DFT results

Within r2SCAN+U, KBaUO₄ (space group I4mm, no. 107) is found to have an electron density-of-states effective mass of 5.4 m0, a 300 K effective density of conduction-band states N_C of 3.2e+20 cm^-3, a separation between the lowest conduction band and the next one of the same spin of 0.00 eV, a m_h* (DOS) of 33 m0, a valence band effective density of states N_v at 300 K of 4.7e+21 cm^-3 and a VB1–VB2 splitting in the spin channel of the VBM of 1.19 eV.
Within r2SCAN+rVV10, VAt2 (space group P-3m1) is found to have an electron density-of-states effective mass of 5.4 m0, a 300 K effective density of conduction-band states N_C of 3.2e+20 cm^-3, a separation between the lowest conduction band and the next one of the same spin of 0.02 eV, a m_h* of 6.4 m0, a m_h* (DOS) of 6.0 m0 and a valence band effective density of states N_v at 300 K of 3.7e+20 cm^-3.
Within r2SCAN+U, K₄NiF₆ (space group R3̄c, no. 167) is found to have an electron density-of-states effective mass of 24 m0, a 300 K effective density of conduction-band states N_C of 3e+21 cm^-3, a separation between the lowest conduction band and the next one of the same spin of 0.00 eV, a separation between E_c↑ and E_c↓ of 0.22 eV, a m_h* of 42 m0 and a m_h* (DOS) of 31 m0.
Within r2SCAN+rVV10, Li₄CuI₅ (space group R3m, no. 160) is found to have an electron density-of-states effective mass of 0.41 m0, a 300 K effective density of conduction-band states N_C of 6.7e+18 cm^-3, a CB1–CB2 separation of 1.20 eV, a m_h* of 1.2 m0, a m_h* (DOS) of 2.4 m0 and a valence band effective density of states N_v at 300 K of 9.5e+19 cm^-3.